Calculations on tetragonal InLuN2 in I4_1/amd, tetragonal with PET-OMAD-S+D3(BJ) (machine-learned potential) (remark: without LO-TO splitting) yield a highest optical phonon frequency at Γ of 519 cm^-1. With B3PW91, we obtain for Sr3Al2O6 in I4/mmm (+1.6% biaxial strain in the (001) plane, other dimensions held) a calculated lowest direct bandgap of 4.302 eV. In experiments on unstrained Sr3Al2O6 (Pa-3), the band gap is 6.3 eV.